Computed values

HISS gives famatinite (Cu3SbS4) a DOS within ~0.4 eV of EF of 0.000 states/eV per atom.
N12 predicts that Ga2TiZr2 (space group C2/m, no. 12) has a DOS within ~0.4 eV of EF of 0.969 states/eV per atom.
r2SCAN gives Al_Si in PtIrSi4 (space group Fddd, no. 70) (1 in 16) a DOS within ~0.4 eV of EF of 0.229 states/eV per atom.
LDA predicts that a neutral Ti interstitial in Ti2C (space group P-3m1) (27-atom cell) has a DOS within ~0.4 eV of EF of 0.922 states/eV per atom.
PBEsol gives Sb_Si in CoFe6Si (space group P4/mmm, no. 123) (1 in 4) (remark: doubtful: the average over energy may be far from the value at the Fermi level itself, and can even change the other way) a DOS within ~0.4 eV of EF of 0.866 states/eV per atom and a spin polarisation in the vicinity of the Fermi level of -13.23 %.
LAK gives Ir_Ge in A15 Nb3Ge (25% Ir) a DOS within ~0.4 eV of EF of 0.837 states/eV per atom.
HSE06 gives In2IrO6 (space group Pnnm, no. 58) a DOS within ~0.4 eV of EF of 0.199 states/eV per atom.
PBEsol gives Sc_Y in NiY2As2 (space group P63/mmc, no. 194) (1 in 12) a DOS within ~0.4 eV of EF of 0.330 states/eV per atom.
r2SCAN gives Hg_Ag in Ag3CrSe4 (space group P-43m, no. 215) (1 in 12) a DOS within ~0.4 eV of EF of 0.489 states/eV per atom, a spin polarisation in the vicinity of the Fermi level of 36.47 %, a M_tot per cell of 5.685 Bohr magnetons and a maximum spin magnetic moment on a single atom of 2.255 Bohr magnetons.
HSE06 gives In substituting for Sn in U2Fe2Sn (space group P4/mbm) (16.7% In) (remark: doubtful: the average over energy may be far from the value at the Fermi level itself, and can even change the other way) a DOS within ~0.4 eV of EF of 0.566 states/eV per atom.
PBEsol predicts that Ti_Hf (site 1 of 3) in AlFe4Hf5 (space group P4/mmm, no. 123) (1 in 20) has a DOS within ~0.4 eV of EF of 0.628 states/eV per atom, a spin polarisation in the vicinity of the Fermi level of 24.35 %, a M_tot per cell of 3.447 Bohr magnetons and a maximum spin magnetic moment on a single atom of 0.587 Bohr magnetons.
HSE06 predicts that Mn_Cr in C15 Cr2Ti (1 in 16) has a DOS within ~0.4 eV of EF of 0.385 states/eV per atom.
AM05 predicts that Pd2WHfSi2 (space group Pmn21, no. 31) has a DOS within ~0.4 eV of EF of 0.491 states/eV per atom.
PBEsol gives neutral Sr_Ca (next to 4 Ba and 8 Ca) in Ca5Sr4Ba4 (space group P-1, no. 2) (26-atom cell) a DOS within ~0.4 eV of EF of 1.593 states/eV per atom.
PBEsol predicts that Cu_Pt (site 1 of 4) in Ni6Pt7Co (space group C2/m, no. 12) (1 in 21) has a DOS within ~0.4 eV of EF of 1.410 states/eV per atom, a spin polarisation in the vicinity of the Fermi level of -36.99 % and a maximum spin magnetic moment on a single atom of 1.978 Bohr magnetons.
PBEsol predicts that Cl_O in Cu2YO4 (space group C2/c, no. 15) (1 in 16) (remark: doubtful: it relaxed to a cell whose proportions differ from the given one's by over 8%) has a DOS within ~0.4 eV of EF of 0.389 states/eV per atom, a spin polarisation in the vicinity of the Fermi level of 12.11 %, a M_tot per cell of 4.197 Bohr magnetons and a maximum spin magnetic moment on a single atom of 0.445 Bohr magnetons.
r2SCAN+rVV10 predicts that Ni_Cr in cubic spinel Cr2CuO4 (12.5% Ni) (remark: doubtful) has a DOS within ~0.4 eV of EF of 0.439 states/eV per atom, a spin polarisation in the vicinity of the Fermi level of 99.66 %, a M_tot per cell of 18 Bohr magnetons and a maximum spin magnetic moment on a single atom of 2.425 Bohr magnetons.
r2SCAN predicts that a neutral Hf vacancy in HfTiN2 (space group I41/amd) (32-atom cell) has a DOS within ~0.4 eV of EF of 0.366 states/eV per atom.
r2SCAN+SOC gives Au substituting for Ag in PtAgCu6 (space group P4/mmm) (1 in 4) a DOS within ~0.4 eV of EF of 0.277 states/eV per atom.
PBEsol predicts that Sb_Si (4-fold site) in Pt2PuSi2 (space group Cmme, no. 67) (1 in 12) (remark: not the ground state) has a DOS within ~0.4 eV of EF of 1.748 states/eV per atom, a spin polarisation in the vicinity of the Fermi level of 72.48 % and a M_tot per cell of 32.05 Bohr magnetons.
PBEsol gives Ta_Fe in α-Fe (6.25% Ta) a DOS within ~0.4 eV of EF of 0.833 states/eV per atom, a spin polarisation in the vicinity of the Fermi level of 23.35 %, a M_tot per cell of 30.95 Bohr magnetons and a maximum spin magnetic moment on a single atom of 2.340 Bohr magnetons.
LDA predicts that Ga_Pt (next to 6 Se) in ordered SnPtS1.5Se2.5 (space group P3m1, no. 156) (1 in 6) has a DOS within ~0.4 eV of EF of 0.240 states/eV per atom.
vdW-DF-cx predicts that SnPtTa6 (space group Pm-3, no. 200) has a DOS within ~0.4 eV of EF of 1.115 states/eV per atom.
HSE06 predicts that neutral Ru_Ti (site 3 of 3) in Ru6NbTa2Ti3 (space group I4mm, no. 107) (24-atom cell) has a DOS within ~0.4 eV of EF of 0.331 states/eV per atom.